First-principles data

Within LAK, P2Sb2Ti3Zr (P3m1) is found to have a density of states N(E) averaged over approximately E_F ± 0.4 eV of 0.401 states/eV per atom.
Ti replacing Hf (TiHf) (next to 9 Hf, 1 Pd and 4 Pt) in Hf4PtPd intermetallic (P4/mmm) (12.5% Ti doping) was studied in SCAN, where its density of states N(E) averaged over approximately E_F ± 0.4 eV equals 0.565 states/eV per atom.
Within r2SCAN+SOC, titanium vanadium tantalum carbide (Ti2VTa2C5) (Cm) is found to have a density of states N(E) averaged over approximately E_F ± 0.4 eV of 0.323 states/eV per atom.
IrNi3 intermetallic (P4/mmm) was studied in DFT-PBEsol, where its density of states N(E) averaged over approximately E_F ± 0.4 eV equals 1.656 states/eV per atom, its electron spin polarization in an energy window around E_F equals -16.79 % and its highest spin moment of any atom equals 0.516 Bohr magnetons.